First-principles data

| Formula | Space group | Theory | Result | experiment |
|---|---|---|---|---|
| PbO (lead monoxide) | P4/nmm | r2SCAN | density 8.74 g/cm³; decomposition energy ΔE_d (compound minus competing phases) -196 meV/atom; atomization energy per atom 4.08 eV/atom | density 9350 kg/m³ (red, 298 K), cohesive energy 3.4214 eV per atom (red, 0 K) |
| K2GeOS2 | P-1 | r2SCAN | density 2.49 g/cm³; atomization energy per atom 3.80 eV/atom | - |